Calculated properties

underdense amorphous InGaZnO4 of density 5.53 g/cm³, Ga atom (bonded to 5 O; 3.26 Å from the defect) at an O vacancy (charge +2; the missing O was bonded to 3 In and 1 Ga; nearest metals Ga at 2.1 Å, In at 2.3 Å, In at 2.6 Å, In at 2.6 Å and Ga at 3.3 Å)
functional: LAK on r²SCAN geometries
remark: such values missed their lab check; a learned potential made the glass; includes a lasting rearrangement of the glass; the sign means little, as η is near 1
NQCC C_Q for Ga-71: 11.0 MHz